compound  space group  method  K_0 [GPa]
ClH₂NdO₂  P2₁/m  r2SCAN  60
SbSe₃Y  Pnma  r2SCAN+D4  38
Bi₂In₃O₈  Pm  r2SCAN  101
La10S19  P42/n  r2SCAN+rVV10  79
CaF₆Mn₂  P3̄1m  r2SCAN+rVV10  78
Cu₈O₁₆RhSr₇  I4/mmm  r2SCAN+U  127
Y2SeS  R3m  r2SCAN  87
In₂S₂Te  Cmc2₁  r2SCAN+rVV10  25
InMg₂  P6̄2m  r2SCAN  46
IrNi₃  I4/mmm  r2SCAN  243
C₅Ga₃Zr₃  P6₃/mmc  PBEsol  194
benitoite-type BaGe₃O₉Ti  -  r2SCAN  105